First-principles data

HSE06 on r2SCAN geometries run on amorphous In-Zn mixed oxide with a molar In-to-Zn ratio of 1:5, O atom (bonded to 1 In and 3 Zn; 2.58 Å from the defect) at interstitial H (charge -1; as H on metal; nearest metals Zn at 1.6 Å, Zn at 1.7 Å, Zn at 2.4 Å, Zn at 2.6 Å and Zn at 3.1 Å) (remark: such values missed their lab check; a learned potential made the glass; usually not the lowest form at this charge) finished: ¹⁷O quadrupole coupling C_Q (eQV_zz/h) = 5.09 MHz
B2GP-PLYP-D3(BJ)//ωB97X-D3(BJ) run on gas-phase dissociative ionization e⁻ + NEtMe → CH3NCHCH3 + H⁺ + 2 e⁻, parent molecule: ethylmethylaminyl radical (remark: not checked against measurements) finished: 0 K thermochemical threshold energy = 14.77 eV
DD-r2SCAN run on sinoite (Si2N2O), boron substitutional on silicon (B_{Si}), in its lowest form at each charge (remark: the supercell may bias an open shell's anisotropy; not checked against measurements) finished: formation energy shift per percent of tensile biaxial (001) strain, q = +1, at EF = EV = 205 meV/%, ∂E_form/∂ε for [100] uniaxial loading with free lateral relaxation, tensile strain positive, charge +1, Fermi energy at the VBM = 98 meV/%
r2SCAN run on diamond cubic Si (Fd-3m), interstitial C, in its lowest form at each charge finished: (+/0) CTL above the VBM = 0.11 eV, pressure coefficient of the (+1/0) charge transition level with respect to the valence band edge = -11 meV/GPa, pressure coefficient of EC − ε(+1/0) = -7 meV/GPa [lab value: Si (Fd-3m): defect level above the valence band = 0.27 eV (for C, interstitial, donor, (+/0))]
r2SCAN+rVV10 run on Ir(100) substrate with a pseudomorphic Zn coating finished: in-plane misfit strain with respect to fcc (100) of the same atomic volume (positive in tension) = -0.3 %
r2SCAN+rVV10 run on α-quartz SiO2(0001) with 9.7 OH per nm², all in geminal Si(OH)2 pairs, etch step (*O)2Si(OH)2 + HCl(g) → (*O)SiCl(OH)2 + *OH (HCl breaking the Si-O back bond), 1.44 nm² cell (remark: this method missed its lab check on barriers) finished: forward activation barrier starting from the adsorbed reactant = 1.71 eV, ETS − E_separated reactants = 1.43 eV, Ea,rev = 0.49 eV, overall barrier height, max(Ej − Ei) for state j after state i = 1.71 eV
ωB97X-D3(BJ) run on intermediate of the gas-phase ligand exchange TiBr4 + Al(N(CH3)2)3 → Ti(N(CH3)2)Br3 + Al(N(CH3)2)2Br, singlet, with both the old and the new bonds finished: Al-Br bond distance (bond that forms during the reaction) = 2.38 Å, Mayer bond order for the aluminum–bromine bond established in the course of the reaction = 0.68
r2SCAN run on h-BN-like Al0.67Sc0.33N with 8.33% Ga substitution on the cation sublattice, layers constrained to be planar, clamped to the wurtzite phase's (0001) plane at -3% biaxial strain, one quasi-random Al28Sc16Ga4N48 cell (remark: not checked against measurements) finished: relative energy with respect to the wurtzite film = 485.9 meV per formula unit
DD-RSH-CAM run on cubic BP, iron in an interstitial position (Fe_{i}) (remark: a lower state may be missing; a charge may not be stable; this method missed its lab check) finished: highest thermodynamically stable charge state = 2 e
PBEsol ΔSCF on r2SCAN+rVV10 geometries run on bare Rh(111), S atom (in F3S; bonded to 3 F, and to Rh of the surface) of reacted SF6 (split into F3S (on Rh) and 3 × F (on Rh)), coverage 1.01 per nm² (remark: its lab check passed, but had no case like this; other products may be lower) finished: S 2p3/2 core-electron binding energy (CEBE) from EF on a scale anchored to one measured line = 167.35 eV
PBEsol + Boltzmann transport with a constant mean free path run on C15 LuIr2, r2SCAN structure (remark: not checked against measurements) finished: transverse orbital magnetoresistance ratio averaged over three axes for field times mean free path of 100 T nm = 4.8 %, transverse orbital magnetoresistance ratio averaged over three axes for field times mean free path of 1000 T nm = 90 %, three-axis-averaged longitudinal orbital magnetoresistance at Bλ = 100 T·nm = 1.4 %, three-axis-averaged longitudinal orbital magnetoresistance at Bλ = 1000 T·nm = 20 %
r2SCAN+rVV10 run on hydrogenated amorphous carbon (a-C:H) with 36% H (modelled as C96H54), one Xe atom, at one cell's lowest site, centred 2.33 Å from the nearest atom of the undisturbed glass, closest contact Xe to H 2.45 Å, at rest (remark: the glass is a bond-switching model) finished: q_Bader(Xe) = 0.06 e, Δr_max of the host atoms = 0.39 Å, host strain energy = 0.35 eV
r2SCAN run on a Si dangling bond (backed by two C and one N) near the interface of nitrided SiO2 on 4H-SiC(11-20), 0.6 Å into the 4H-SiC from interface 1, total charge +1, reaction: among the atoms of Si-H, a step that forms C-H (remark: one path at one site in one model; the end is hardly a minimum; the end differs between HSE06 and r2SCAN; the same calculation in HSE06 missed its lab check) finished: energy of the final state relative to the neutral passivated site alone and a hole at the valence edge of 4H-SiC = 2.78 eV
r2SCAN run on amorphous In-Ga-Zn oxide (In:Ga:Zn = 1:1:2), 11 O atoms (those within 4 Å of the defect) at an O vacancy (charge 0; the missing O was bonded to 1 In, 1 Ga and 1 Zn; nearest metals Ga at 1.4 Å, In at 1.8 Å, Zn at 2.4 Å, Zn at 3.2 Å and Zn at 3.3 Å) (remark: not checked against measurements; a learned potential made the glass) finished: mean initial-state chemical shift in O 1s binding energy with respect to the same sites in the defect-free host = 0.01 eV
HSE06 on r2SCAN+rVV10 geometries run on the 180° domain wall on (11-20) in wurtzite InN, the armchair inversion boundary, at -4% biaxial strain across the polar axis (remark: not checked against measurements; small changes of the gap are unreliable) finished: calculated E_gap (of a single domain, on the supercell's k-mesh) = 0.7 eV, calculated E_gap (with the walls, on the supercell's k-mesh) = 0.7 eV, E_VBM − E_VBM(single domain) = 0.00 eV, conduction band offset relative to a single domain = 0.08 eV
B2GP-PLYP-D3(BJ)//ωB97X-D3(BJ) run on ClF3⁺ + F + 2e⁻ channel in electron ionization of gaseous ClF4 (remark: not checked against measurements) finished: 0 K thermochemical threshold energy = 12.98 eV
DD-PBE0 on HSE06 geometries run on monoclinic Ga2O3, oxygen monovacancy (V_{O}), charge +1, spin 1/2, on the O site with 3 Ga at a mean 1.91 Å, about Cs symmetry, nucleus: O with 3 Ga at 1.84 to 1.96 Å, 3.55 Å from the atom with the most spin, mean of 2 alike (remark: this charge is never the stable one) finished: isotropic hyperfine interaction with the oxygen-17 nucleus = -11.1 MHz, electron–nuclear dipolar coupling constant T for ¹⁷O (A∥ = A_iso + 2T) = -1.93 MHz, electric quadrupole interaction constant eQV_zz/h of O-17 = 5.71 MHz, spin density integrated over the atom's Voronoi cell = 0.015 electrons
DD-PBE0 run on oxygen vacancy in amorphous In–Ga–Zn–O (In:Ga:Zn = 5:1:6), 162-atom sample no. 1 (remark: a learned potential made the glass; not checked against measurements) finished: (+2/0) charge transition level below the conduction band minimum, between the most stable site of each charge state = -0.27 eV
HSEsol run on monoclinic HfO2 (P21/c), Au on Hf's site, in its lowest form at each charge (remark: not checked against measurements) finished: P_min (q = -1, EF at VBM), lowest principal value of the elastic dipole tensor Pij (P > 0 for expansion) = 2.0 eV, middle eigenvalue of the elastic dipole tensor, charge state -1, EF at the valence band maximum (positive for lattice expansion) = 6.9 eV, largest eigenvalue of the defect force-dipole tensor at charge -1, with the Fermi level at the valence band edge (positive when the defect expands the lattice) = 11.7 eV
r2SCAN+rVV10 run on brookite TiO2(100) (Pbca, free-standing slab, 6 cation layers), indexed on a 9.2 × 5.4 × 5.1 Å cell, with 3 H2O taken up on each face per 28 Å² cell (remark: this method missed its lab check) finished: surface energy σ (mean of both faces, relative to the crystal and free H2O at 0 K) = -0.6 J m⁻², mean H2O uptake energy per molecule, relative to the adsorbate-free film (negative if downhill) = -1.135 eV
B3LYP-D4/C-PCM with no outer waters run on Y(NH2OH)(H2O)7³⁺ (aq), square antiprismatic, singlet, ligand bound by 1 O on N, protonated at amine N; ligand, in any protonation state: hydroxylamine finished: r(O–H) for the most positive H = 0.970 Å, zero-point vibrational energy = 558.9 kJ mol⁻¹, coordination number of the Y center = 8
HSE06 on r2SCAN+rVV10 geometries run on polar orthorhombic (Pca21) Hf0.5Zr0.5O2 with Y on 6.25% of the cation sites and compensating vacancies on 1.56% of the O sites, (001) film at +2% biaxial strain, one quasi-random Hf15Zr15Y2O63 cell, uniform polarization reversal with oxygen crossing the cation planes, through Pbcm (remark: not checked against measurements) finished: activation barrier for ferroelectric switching = 188.9 meV per formula unit
HSE06 run on substitutional Mg on the B site (Mg_B) in freestanding monolayer h-BN (remark: such sites, shapes and spins missed their lab check) finished: net spin magnetic moment (q = +1) = 2 μB, d(Mg–N) to the nearest neighbour at q = +1 = 1.96 Å, Bader net charge on magnesium in charge state +1 = 1.71 e, net spin magnetic moment (q = 0) = 1 μB, d(Mg–N) to the nearest neighbour at q = 0 = 1.89 Å, Bader net charge on magnesium in charge state 0 = 1.69 e
RPBE//rev-vdW-DF2 run on dissociation of adsorbed Al(CH3CH(CH2)CH3)2F into adsorbed Al(CH3CH(CH2)CH3)F and CH3CH(CH2)CH3 on Al-terminated Al3Ti(110) finished: reaction barrier measured from the adsorbed reactant = 0.25 eV, ETS relative to the gas-phase reactant = 0.05 eV